crystal	space group	theory	γ_surf [J/m²]
B2S3(0 1 0) surface	C2	DFT (r2SCAN)	0.23
WTl2O6(11-20) surface	P321	DFT (r2SCAN)	0.80